Calculated properties

SmCo9Si4 in #140 | GGA-PBE | E_form: -0.48 eV atom⁻¹
α-PbO2-type SnO2 | SCAN (remark: doubtful: it includes the strain energy of another functional's geometry) | E_form: -1.85 eV atom⁻¹; vs lab value: SnO2 (tetragonal, P42/mnm): formation enthalpy -580.7 kJ/mol, or -2.006 eV/atom (298 K)
ScZn3B in #221 | GGA-PBE | E_form: 0.22 eV atom⁻¹
Cr5Co10In4Bi in #166 | GGA-PBE | E_form: 0.23 eV atom⁻¹
La3NbO7 in #63 | AM05 (remark: doubtful: it includes the strain energy of another functional's geometry) | E_form: -3.26 eV atom⁻¹
Ba2SrZrTi2O9 in #65 | PBE+rVV10L (remark: doubtful: it includes the strain energy of another functional's geometry) | E_form: -3.27 eV atom⁻¹
Fe3SSe2 in #194 | GGA-PBE (remark: doubtful) | E_form: -0.07 eV atom⁻¹
GeBi2SeTe3 in #44 | GGA-PBEsol | E_form: -0.08 eV atom⁻¹
CdHg5Te6 in #1 | GGA-PBEsol | E_form: -0.14 eV atom⁻¹
MnCo3Pt2Pd2 in #47 | DFT-LDA (remark: doubtful: it includes the strain energy of another functional's geometry) | E_form: 0.02 eV atom⁻¹
TaNbN in #156 | r2SCAN meta-GGA (remark: doubtful: it includes the strain energy of another functional's geometry) | E_form: -0.94 eV atom⁻¹
ZrTi3Si4 in Pmc21, Pmc21 order with 30% unlike pairs | r2SCAN meta-GGA | E_form: -0.82 eV atom⁻¹
SrLaCu10 in #191 | SevenNet-0 (machine-learned potential) | E_form: -0.13 eV atom⁻¹
GeSi4C5 in #156 | r2SCAN meta-GGA | E_form: -0.21 eV atom⁻¹
Sr2SnFeO6 in #225 | r2SCAN meta-GGA | E_form: -2.34 eV atom⁻¹
TiNbSi2 in #166 | SevenNet-l3i5 (machine-learned potential) (remark: doubtful: it relaxed to a cell whose proportions differ from the given one's by over 8%) | E_form: -0.39 eV atom⁻¹
ScPb2AsO6 in P4/mmm | MACE-MPA-0 (machine-learned potential) | E_form: -1.80 eV atom⁻¹
MgCuPCl in #160 | DFT-LDA | E_form: -0.75 eV atom⁻¹
AgCu2In in Pm | SevenNet-l3i5 (machine-learned potential) | E_form: 0.02 eV atom⁻¹
Ge3Sn3N8 in #174 | GGA-PBEsol (remark: doubtful: it includes the strain energy of another functional's geometry) | E_form: 0.02 eV atom⁻¹
ZrGe2SiO8 in #156 | DFT-LDA (remark: doubtful: it includes the strain energy of another functional's geometry) | E_form: -2.46 eV atom⁻¹
Ge2Sc2Te5 in P-3m1, P-3m1 order with 14% unlike pairs | DFT-LDA (remark: doubtful: it includes the strain energy of another functional's geometry) | E_form: -0.68 eV atom⁻¹
Ba2AlSbO6 in #123 | GGA-PBEsol | E_form: -2.50 eV atom⁻¹
AuNiPdGe in #156 | GGA-PBEsol | E_form: 0.02 eV atom⁻¹